{"compound": "Ag on the Ru site at the Σ3 (112)[1-10] symmetric tilt grain boundary of CsCl-type RuAl", "system": "1.15 solute atoms/nm²", "method": "RPBE", "remark": "not checked against measurements; the solute's site lies off the boundary plane", "segregation energy from the same sort of site in bulk RuAl (negative if bound) (most stable site) [eV]": -0.08}
{"compound": "ZnInGaO4", "space_group": "#160", "system": "Pt on the Zn site, ordered structure, charge state +2, 2 unpaired electrons, free-carrier scattering neglected, defect concentration 1 × 10²⁰ cm⁻³", "method": "HSE06 (partly with r²SCAN force constants) + T-matrix and Boltzmann transport", "remark": "the same calculation in r2SCAN missed its lab check on dopants that give free carriers; the defect's scattering is probably a little low; leaves out scattering by the defect's spin or reorientation; the real, disordered material conducts heat much less well", "mean phonon-defect scattering rate (0.5 THz) [ns⁻¹]": 0.14, "mean phonon-defect scattering rate (1 THz) [ns⁻¹]": 5.3, "mean phonon-defect scattering rate (1.5 THz) [ns⁻¹]": 160, "mean phonon-defect scattering rate (2 THz) [ns⁻¹]": 82, "mean phonon-defect scattering rate (3 THz) [ns⁻¹]": 62, "mean phonon-defect scattering rate (4 THz) [ns⁻¹]": 82}
{"compound": "dissociative (e,2e) reaction of gas-phase CrBr yielding Cr⁺ and atomic Br", "method": "ωB97M-V//ωB97X-D3(BJ)", "remark": "not checked against measurements; includes a large, rough spin-orbit shift", "thermochemical threshold energy at 0 K [eV]": 10.04}
{"compound": "interstitial Se inside the layer in free-standing monolayer InSe", "method": "dielectric-dependent range-separated hybrid r²SCAN", "remark": "a charge is only barely stable", "most stable charge with Fermi level in mid gap [e]": 0.00, "highest stable charge [e]": 2, "lowest stable charge [e]": 0.00}
{"compound": "rutile TiO2 with 1 Al for Ti and 1 F for O in 8 formula units", "system": "lowest arrangement found, (110) film clamped to the lattice of RuO2, space group Cm, the ideal rutile cell's axes a ≤ b, single domain at 0 K and fixed strain", "method": "LDA", "remark": "the same calculation in r2SCAN+rVV10 missed its lab check; the cell is polar, so this may be a frozen ferroelectric's response; undoped rutile TiO2 comes out much too soft", "mean static permittivity": 126, "static permittivity normal to the film": 145, "static permittivity along a": 111, "static permittivity along b": 111, "static permittivity along c": 157}
{"compound": "a-SiO2 with a surface OH coverage of 4.1 per nm²", "system": "inhibitor layer of 1,2,4-triazole (bound by triazole + OH* → C2H2N3* + H2O), surface cell area 1.45 nm²", "method": "HSE06-D3(BJ)//r²SCAN+rVV10", "remark": "r2SCAN+rVV10 missed its lab check on layers' densities and losses; one patch of a glass that a learned potential made; the full layer is unfavourable at 200 °C and 100 Pa; the slab has a lower form; this layer may not form", "reaction energy per added molecule (from 2.8 to 3.4 per nm²) [eV]": 0.70, "reaction energy per added molecule (from 3.4 to 4.1 per nm²) [eV]": 1.55}
{"compound": "SiH2F2 adsorbed on Si-terminated ZrSi2(021) (axes c < a < b)", "method": "optB88-vdW//rev-vdW-DF2", "remark": "the same calculation in rev-vdW-DF2 missed its lab check on binding energies", "harmonic free energy of adsorption at 10 Pa (200 °C) [eV]": 0.81, "harmonic free energy of adsorption at 10 Pa (300 °C) [eV]": 1.04, "harmonic free energy of adsorption at 10 Pa (400 °C) [eV]": 1.26}
{"compound": "nitrogen ingress at the Ni/Si-terminated (111) face of NiSi", "system": "axes b < a < c, the most weakly bound atom of an adsorbed layer of 10.4 N atoms/nm² (8 per cell), with the others left on the surface, from its most stable site up to 2.15 Å deep to that 2.15 to 4.3 Å deep", "method": "r²SCAN+rVV10 on rescaled rev-vdW-DF2 geometries", "remark": "not checked against measurements; a whole plane shifted sideways, so it may depend on the slab's size; metastable, as a structure with a displaced host atom lies lower", "overall barrier (without zero-point energy) [eV]": 2.04}
{"compound": "a-Al2O3 with a surface OH coverage of 7.2 per nm²", "system": "reaction O-H* + MoCl5 → O-MoCl4* + HCl at a full inhibitor layer of butylphosphonic acid (bound by BuPO3H2 + OH* → PC4H10O3* + H2O; 5.4 per nm²), less one molecule per cell,, surface cell area 1.11 nm²", "method": "optB88-vdW//r²SCAN+rVV10", "remark": "not checked against measurements; one patch of a glass that a learned potential made; the reference layer relaxed to a lower form; the slab has a lower form", "reaction energy (from the separated reactants to the separated products) [eV]": -0.14}
{"compound": "aqueous conversion of [CoBr(H2O)5]⁺ (octahedral, quartet) to [CoBr(H2O)4]⁺ (trigonal bipyramidal, quartet)", "system": "liquid water as the balancing species", "method": "PBE0-D3(BJ)/SMD//B3LYP-D4 with no outer waters", "remark": "not checked against measurements", "standard Gibbs energy change at 25 °C [kJ/mol]": 6.8}
{"compound": "Hf2Pd", "space_group": "#139", "method": "PBEsol", "lattice constant a [Å]": 3.256, "lattice constant c [Å]": 10.655, "expt.": "a = 3.251, c = 11.061 Å (C11b)"}
{"compound": "amorphous ternary oxide containing gallium and zinc in a mole ratio of 1 to 2", "system": "O atom (bonded to 2 Ga and 1 Zn at 1.81 to 1.99 Å) (the higher in coupling of 2 such), quenched structure 1, no defects", "method": "HSE06 on r²SCAN geometries", "remark": "such values missed their lab check; a learned potential made the glass", "quadrupole coupling C_Q of ¹⁷O [MHz]": 5.42}
{"compound": "the reaction Mo(C6H6)(CO)3* + O* → Mo(cyclo[CCHCHCHCHCH])(CO)3* + OH* on Mo(110)", "method": "rev-vdW-DF2", "remark": "this method puts whole depositions too far uphill", "reaction energy (each species adsorbed separately) [eV]": 0.92}
{"compound": "isolated neutral Mo–Te atom pair", "system": "lowest state found, E(AB) − E(A) − E(B)", "method": "scalar-relativistic ωB97M-V", "remark": "not checked against measurements", "interaction energy (0.8 Å apart) [eV]": 620.6, "interaction energy (0.9 Å apart) [eV]": 392.0, "interaction energy (1 Å apart) [eV]": 257.4, "interaction energy (1.1 Å apart) [eV]": 171.7, "interaction energy (1.2 Å apart) [eV]": 115.1, "interaction energy (1.3 Å apart) [eV]": 77.36}
{"compound": "a-SiOC (9 at.% C, H-free, Si42C10O64 supercell)", "system": "one Xe atom", "method": "transition-state theory on PBE0-D3(BJ) on r²SCAN+rVV10 geometries", "remark": "not checked against measurements; the glass is a bond-switching model; uncertain by an order of magnitude or more; a real film may be far more permeable; in some cells the top is approximate, as no saddle converged", "log10 of the permeability in mol/(m s Pa) (dilute gas, 200 °C, median over 5 cells)": -34.8, "log10 of the permeability in mol/(m s Pa) (dilute gas, 400 °C, median over 5 cells)": -28.7, "log10 of the permeability in mol/(m s Pa) (dilute gas, 900 °C, median over 5 cells)": -22.5}
{"compound": "isolated neutral C–Ne atom pair", "system": "lowest state found, E(AB) − E(A) − E(B)", "method": "scalar-relativistic PBE0", "remark": "not checked against measurements", "interaction energy (0.3 Å apart) [eV]": 668.7, "interaction energy (0.35 Å apart) [eV]": 476.4, "interaction energy (0.4 Å apart) [eV]": 341.1, "interaction energy (0.45 Å apart) [eV]": 245.4, "interaction energy (0.5 Å apart) [eV]": 177.8, "interaction energy (0.6 Å apart) [eV]": 95.98}
{"compound": "clean W(110)", "system": "reaction [C5H4N]* + Ru(tmm)(CO)3 → [C5H4N]Ru(tmm)(CO)2* + CO (Ru(tmm)(CO)3 = tricarbonyl(trimethylenemethane)ruthenium) at a full inhibitor layer of pyridine (bound by pyridine → C5H4N* + ½ H2; 4.7 per nm²), less one molecule per cell,, lateral cell area 1.48 nm², under 10 Pa of gas", "method": "transition-state theory on optB88-vdW//r²SCAN+rVV10", "remark": "not checked against measurements; a structure isn't fully relaxed; an upper limit; from a constrained structure, not a true saddle; the true top may be higher; with estimated vibrations", "log10 of the rate constant of the reaction from the adsorbed state in s⁻¹ (250 °C)": -0.7}
{"compound": "substitutional I on one Al site 2.9 Å below the Al-terminated NiAl(100) surface", "method": "rev-vdW-DF2", "height of I above the clean surface's top atoms [Å]": -2.83, "displacement of I from the lattice site [Å]": 0.02, "distance from I to the nearest Ni [Å]": 2.59, "distance from I to the nearest Al [Å]": 2.96, "Bader charge of I [e]": -0.33, "largest displacement of a host atom [Å]": 0.30}
{"compound": "gaseous NbOF", "system": "name: fluorooxoniobium", "method": "ωB97M-V//ωB97X-D3(BJ)", "remark": "not checked against measurements; a ground state's spin is unsure", "adiabatic electron affinity [eV]": 1.40, "anion vertical detachment energy [eV]": 1.57}
{"compound": "interstitial H in amorphous In-Ga oxide (In:Ga = 1:5)", "system": "180-atom sample no. 5", "method": "HSE06 (relaxed in HSE06) + transition-state theory with r²SCAN prefactors", "remark": "a learned potential made the glass; the activation energy is too high, to judge by measurements", "activation energy of the defect's diffusivity (charge +1, 100 to 400 °C) [eV]": 1.17, "log10 of the diffusivity's Arrhenius prefactor in cm²/s (charge +1, 100 to 400 °C)": -1.6}
{"compound": "monoclinic HfO2", "space_group": "#14", "system": "pair made of Si on the Hf site and an O vacancy, charge 0, on the O site with 3 Hf at 2.04 to 2.14 Å, atom: Hf with 6 O at 2.01 to 2.16 Å, 2.2 Å from the defect", "method": "r2SCAN", "Bader charge of Hf (ground state) [e]": 2.60, "change in the Bader charge of Hf (from the perfect crystal) [e]": -0.05}
{"compound": "amorphous oxide with a metal composition of In:Ga:Zn = 1:1:2", "system": "O atom (neighbours Ga at 1.88 Å (which has 4 O), Zn at 1.96 Å (3 O), Zn at 2.06 Å (4 O), Zn at 2.17 Å (4 O); 2.98 Å from the defect) at an O vacancy holding one H (charge -1; as H on metal; the missing O was bonded to 1 In, 1 Ga and 2 Zn; nearest metals Zn at 2.0 Å, Ga at 2.0 Å, In at 2.1 Å, Zn at 2.3 Å and Zn at 3.4 Å)", "method": "HSE06 ΔSCF on r²SCAN geometries", "remark": "not checked against measurements; a learned potential made the glass; it may ionize in a larger cell; metals trap two of the electrons, and in HSE06 such forms are almost never as stable as charge +1; without the cell's charged background, about 0.2 eV higher per unit of positive charge", "core-level O 1s binding-energy shift (relative to its element's mean in the defect-free film) [eV]": 0.70}
{"compound": "Si", "system": "pair made of C on a lattice site and Zn on a lattice site, defect charge of -2", "method": "r2SCAN", "remark": "such values missed their lab check; one k-point can split like atoms by about 0.3 eV; the frozen core may make Si's shifts 10 to 20% too large", "initial-state Si 2p binding-energy shift from the perfect crystal (mean over 3 atoms 2.4 Å from the defect's centre) [eV]": -0.07, "initial-state Si 2p binding-energy shift from the perfect crystal (mean over 3 atoms 3.1 Å from the defect's centre) [eV]": -1.19, "initial-state Si 2p binding-energy shift from the perfect crystal (mean over 5 atoms 3.8 Å from the defect's centre) [eV]": -0.46, "initial-state Si 2p binding-energy shift from the perfect crystal (mean over 5 atoms 4.1 Å from the defect's centre) [eV]": -0.68, "initial-state Si 2p binding-energy shift from the perfect crystal (mean over 3 atoms 4.5 Å from the defect's centre) [eV]": -0.51}
{"compound": "AlN", "system": "interstitial Ni atom, lowest-energy structure on the migration pathway", "method": "r2SCAN", "remark": "not checked against measurements", "lowest principal value of the elastic dipole (positive if it expands the crystal) (charge 0) [eV]": 14.0, "middle principal value of the elastic dipole (positive if it expands the crystal) (charge 0) [eV]": 14.4, "highest principal value of the elastic dipole (positive if it expands the crystal) (charge 0) [eV]": 14.4}
{"compound": "the reaction CH2CHCHCHCHCHCC* + O* → CHCHCHCHCHCHCC* + OH* on Cu(111)", "method": "harmonic transition-state theory on RPBE//rev-vdW-DF2", "log10 of the forward rate constant in s⁻¹ (200 °C, per site at unit coverages)": 0.7, "log10 of the forward rate constant in s⁻¹ (300 °C, per site at unit coverages)": 2.8, "log10 of the forward rate constant in s⁻¹ (400 °C, per site at unit coverages)": 4.3, "log10 of the backward rate constant in s⁻¹ (300 °C, per site at unit coverages)": 7.2}
{"compound": "NF3/β-Si3N4(0001) adsorption system with site densities of 6.0 per nm² for OH and 6.0 per nm² for NH", "system": "non-dissociative adsorption, θ = 0.67 nm⁻²", "method": "HSE06-D3//r²SCAN+rVV10", "remark": "not checked against measurements; the surface is metastable, as it has a lower form", "adsorption energy (negative if bound) [eV]": -0.17}
{"compound": "hydrogenated amorphous silicon carbonitride (a-SiCN:H, 39 at.% H, Si36N22C28H54 cell)", "system": "reaction Si-C + H2 → Si-H + H-C of one molecule with one Si-C bond, search over bonds of this kind, lowest result", "method": "PBE0-D3(BJ) on r²SCAN+rVV10 geometries", "remark": "the same calculation in r2SCAN+rVV10 missed its lab check on reaction energies; the glass is a bond-switching model", "reaction energy (from the free gas and the empty glass, negative if favourable) [eV]": -1.18}
{"compound": "bare rutile TiO2(110)", "system": "C atom (in C2H6N; bonded to 3 H and N; one of 2 alike) of the adsorbed product of the step SiMe3(NMe2) → SiMe3* + NMe2*, coverage 0.87 per nm²", "method": "HSE06 ΔSCF on r²SCAN+rVV10 geometries", "remark": "not checked against measurements; the product may have lower forms", "core-level C 1s binding-energy shift (relative to C bonded to 3 H and N in gaseous SiMe3(NMe2)) [eV]": -0.06}
{"compound": "single Ga atom on suspended 1H-MoS2 monolayer with a 21.8° 5-7 tilt grain boundary having Mo-Mo bonds", "system": "at the highest point of the minimum-energy path through the sheet", "method": "r²SCAN+rVV10", "deformation energy of the sheet [eV]": 0.46}
{"compound": "SiO2 on the polar faces of Al0.25Ga0.75N", "system": "O atom (bonded to 2 Si at 1.62 to 1.63 Å with an angle of 127°; 6.1 Å into the amorphous SiO2 from the interface at the N face (000-1) of Al0.25Ga0.75N) in a stack", "method": "PBEsol ΔSCF on HSE06 geometries", "remark": "atoms' shifts narrowly missed their lab check; one small model of the interface", "core-level O 1s binding-energy shift (relative to the mean line inside the amorphous SiO2) [eV]": -0.10, "initial-state part of the O 1s shift (relative to the mean line inside the amorphous SiO2) [eV]": -0.06, "final-state (screening) part of the O 1s shift (relative to the mean line inside the amorphous SiO2) [eV]": -0.04}
{"compound": "the gas-phase dissociative ionization e⁻ + Ge(OMe)4 → Ge(OMe)3 + OCH3⁺ (rearranged) + 2 e⁻", "method": "r²SCAN-D4//ωB97X-D3(BJ)", "remark": "not checked against measurements", "thermochemical threshold energy at 0 K [eV]": 10.96}
{"compound": "atomic Cl on the (10-10) surface of GaN whose topmost Ga and N atoms each carry one NH2 and one H, respectively", "system": "coverage of 1.01 nm⁻²", "method": "r²SCAN+rVV10", "remark": "not checked against measurements", "adsorption energy (negative if bound) [eV]": -1.64, "adsorption energy (against half a free Cl2 molecule) [eV]": -0.34}